Computed values

compound & space group & theory & remark & enthalpy of formation [eV atom⁻¹] \\
\hline
Eu$_{4}$PtPd & C2/m, no. 12 & DFT (r2SCAN) & - & -0.62 \\
RbAgTe & P6$_{3}$/mmc, no. 194 & hybrid DFT (HSE06) & - & -0.78 \\
Ti2PtPdGa2 & P-6m2 & WC & - & -0.77 \\
HfSnO$_{4}$ & I4$_{1}$/amd, no. 141 & DFT (LDA) & doubtful: it includes the strain energy of another functional's geometry & -2.75 \\
Pb5SiC2 & R3m & SG4 & - & 0.98 \\
MgScPt$_{2}$Ga$_{2}$ & P$\bar{3}$m1, no. 164 & PET-MAD-S 1.6 (machine-learned potential) & - & -0.93 \\
NaTaSe2 & P-6m2 & RPA@r2SCAN & - & -1.08 \\
Si$_{3}$As$_{4}$ & P6$_{3}$/m, no. 176 & r2SCAN+SOC & - & 0.18 \\
BaCaAsF & P4/nmm, no. 129 & BEEF-vdW & - & -2.21 \\
LaAgCuGa$_{3}$ & P$\bar{6}$m2, no. 187 & DFT (LDA) & doubtful: it includes the strain energy of another functional's geometry & -0.39 \\
Sr2MgMoO6 & I4/m & r2SCAN+D3(BJ) & - & -2.95 \\
Hg$_{3}$ZnSe$_{4}$ & I$\bar{4}$2m, no. 121 & r2SCAN+D3(BJ)+SOC & - & -0.40 \\